Simulation summary

PdSn₄Y₂ (#38) | r²SCAN | dNN(Pd–Sn): 2.56 Å | dNN(Sn–Sn): 2.86 Å | dNN(Y–Sn): 3.19 Å
Y4Ru2Zn (R-3m) | r²SCAN | imaginary part of the interband dielectric function at 3 eV: 11 | imaginary part of the interband dielectric function at 5 eV: 9.4
AlCoNiSc (#216) | r²SCAN | plasma energy: 4.04 eV | rms Fermi velocity ⟨v_F²⟩^(1/2): 4.70 ×10⁵ m/s | product of resistivity and mean free path: 15.2 ×10⁻¹⁶ Ω m²
Au₃NiPd₄ (#139) | r²SCAN | N(EF) including spin-orbit coupling: 0.61 per eV per atom